Computed values

Calculations on Cd3 Ge1 Na2 Se3 Te3(0 0 1) surface (space group P1) with DFT-r2SCAN yield a surface energy of 0.2 J/m².
With DFT-r2SCAN, we obtain for O8 Ti5 (space group C2/m) a shear modulus of 98 GPa and a Young's modulus of 247 GPa.
With r2SCAN+rVV10, we obtain for Nb5 Ni4 P4 (space group I4/m) a magnetic moment of 0.0 μB per atom.
Calculations on InSn2Bi (space group Pmmn) with r2SCAN+rVV10 yield a formation energy of 0.0 eV per atom.
With DD-RSH-CAM with spin-orbit coupling, we obtain for In1 K1 Te2 (space group I4/mcm) a calculated band gap of 1.9 eV.
With r2SCAN, of the electrons alone, at long wavelengths, we obtain for Sc2TiO5 (space group Cmcm) a birefringence of 0.065 and a refractive index of 2.107.
With DFT-r2SCAN, we obtain for ordered Ge0.75Si0.25O2(0 1 0) surface (space group Immm) a surface energy of 1.2 J/m².
Calculations on InSiAs (space group Imm2) (temperature: 300) with Boltzmann equation in the hybrid HSE06 yield a mean lattice thermal conductivity at 300 K by the Boltzmann equation in HSE06 of 18.93 W/(m K), a lattice thermal conductivity in its worst direction at 300 K by the Boltzmann equation in HSE06 of 15.20 W/(m K), a ratio of the best direction's lattice thermal conductivity to the worst's at 300 K by the Boltzmann equation in HSE06 of 1.56, a mean width of the phonons, as a share of their frequency, at 300 K by the Boltzmann equation in HSE06 of 0.53 % and a share of the lattice thermal conductivity that is tunnelling between modes at 300 K by the Boltzmann equation in HSE06 of 0.22 %.
With r2SCAN+rVV10, we obtain for InGaHf3N3SeCl (space group P-3) a magnetic moment of 0.0 μB per atom.
Calculations on Co1 Fe2 Pt1 (space group Fm-3m) with DFT-r2SCAN yield a density of 11.70 g/cm³, an energy above competing phases of 110 meV/atom, a cohesive energy of 5.10 eV/atom and a states at Fermi level of 1.02 per eV per atom.
With DFT-r2SCAN, we obtain for Sb1 Ta7(1 1 1) surface (space group F4132) a surface energy of 2.2 J/m².
With DFT-r2SCAN, we obtain for Ca6 Li2 O11 Sc4 (space group R-3m) a formation energy of -3.0 eV per atom.